Simulation summary

We ran DFT-r2SCAN on Al4Be2GeSiN8 [#1] and found that its formation energy per atom is -1.33 eV/atom.
We ran r2SCAN+U on Ga4FeCu3O9 [#187] and found that its formation energy per atom is -1.64 eV/atom.